At the PET-OMat-S (machine-learned potential) level, Ge1 Pd8 Si3 (No. 6) (remark: without LO-TO splitting) shows a highest zone-center phonon frequency of 390 cm⁻¹.
At the GFN1-xTB (tight binding) level, wurtzite aluminum phosphide (No. 186) (uniaxially strained by +1% along [1-100]) (remark: without LO-TO splitting) shows a highest zone-center phonon frequency of 370 cm⁻¹.
According to DFT-PBE, merenskyite (palladium ditelluride) (biaxially strained by -2% in the (0001) plane) (remark: without LO-TO splitting) has a highest zone-center phonon frequency of 183 cm⁻¹.
At the DFT-r2SCAN level, cubic Laves phase yttrium dialuminide (remark: without LO-TO splitting) shows a highest zone-center phonon frequency of 392 cm⁻¹.